Simulation summary

SCAN+rVV10 gives KNiCl3 in Pm-3m (on the lattice of KHgCl3) a largest local magnetic moment (spin contribution) of 1.728 μB. r2SCAN predicts that YInK2I6 in R3 has a formation energy from the elements of -1.58 eV/atom. BEEF-vdW gives B2Al2AsSb3 in Fmm2 an average volume per atom of 22.8 Å3/atom. r2SCAN+D4 gives C12H14N4O6Zn in P-1 (at 1 GPa) a computed direct band gap of 2.754 eV. PBEsol predicts that MoZr3C4 in I4/mmm has a K0 of 263 GPa. r2SCAN+rVV10 predicts that MnYC in P42/mmc (remark: not the ground state) has a formation energy from the elements of -0.37 eV/atom. r2SCAN predicts that NpNa4O5 in I4/m has a magnetic moment of 0.10 μB/atom. PBEsol gives Zn3W3O8 in R-3m a density of states N(E) averaged over approximately EF ± 0.4 eV of 0.276 states/eV per atom. HSE06+D3 predicts that α-CF4 in C2/c (at 0.5 GPa) has a computed direct band gap of 12.04 eV. optPBE-vdW predicts that SnCo2Fe in P4/mmm (-0.8% biaxial strain in the (001) plane) has a density of states N(E) averaged over approximately EF ± 0.2 eV of 0.890 states/eV per atom, an average Fermi velocity of 2.471 10⁵ m/s, an electron spin polarization in an energy window around EF of -53.06 %, a largest local magnetic moment (spin contribution) of 2.803 μB, an elastic strain energy of 1.016 meV/atom and a ⟨σ∥⟩ (tension positive) of -0.921 GPa. PBEsol gives LuPd3Au in P1 (P1 order with 44% unlike pairs) an average volume per atom of 16.6 Å3/atom. r2SCAN+D3(BJ) predicts that Mo3S2Se2Te2 in P3m1 has a formation energy from the elements of -0.64 eV/atom.